Computed values

Task: estimate the GFN1-xTB (tight binding) result for C7Si6Sn [I-4m2].
Answer: lowest ω_opt(Γ) (< 0 if imaginary) 101.4 1/cm

Task: estimate the r²SCAN result for O3SrTa [P4/mbm].
Answer: lattice parameter a 5.685 Å, c-axis lattice parameter 4.040 Å, volumetric mass density 8.052 g/cm3 and nearest-neighbor distance averaged over all atoms 2.158 Å

Q: What does HSE06 give for perovskite F3KZn (at 15 GPa)?
A: The calculated direct band gap is 9.163 eV.

Task: estimate the PBEsol result for Li3SSe3Ta [Cm] (remark: without LO-TO splitting).
Answer: highest-frequency Γ mode without LO–TO splitting 405 1/cm